Computed values

Compound & Symmetry & System & Method & Remark & Calculated electronic band gap [eV] \\
\hline
Ga$_{5}$MoSc$_{2}$ (100) & I4mm, No. 107 & 9.2 Å thick film & HSE06 hybrid DFT & - & 0.00 \\
AgPt$_{2}$Te$_{3}$ & P-3m1, No. 164 & - & MS-PBEl & - & 0.00 \\
N$_{4}$NbZr$_{3}$ (11-20) & R-3m, No. 166 & 4.8 Å thick film & HISS & - & 0.00 \\
MnPt$_{2}$Zn$_{8}$ (010) & Immm, No. 71 & 10.5 Å thick film & optB88-vdW & not the ground state & 0.00 \\
MoRuGe4 & P21/m & (100) surface, 18.9 Å film & DFT (PBEsol) & - & 0.00 \\
CaPt3Al2 & P6/mmm & - & HSE06 hybrid DFT & - & 0.00 \\
TiCoNiAl5 & I4mm & - & HSE12s & - & 0.00 \\
tristrontium dibismuthide & P-3m1, No. 164 & - & r²SCAN+SOC & - & 0.49 \\
Ta5W3 & P4/mmm & (110) surface, 6.8 Å film & DFT (PBEsol) & - & 0.00 \\
Ga$_{2}$MnPd (110) & P4/mmm, No. 123 & 5.9 Å thick film & DFT (PBEsol) & - & 0.00 \\
InMgNi (010) & Pnma, No. 62 & 4.3 Å thick film & DFT (PBEsol) & - & 0.00 \\
Mg$_{5}$SSe$_{3}$Te & Cm, No. 8 & - & SCAN & - & 2.49 \\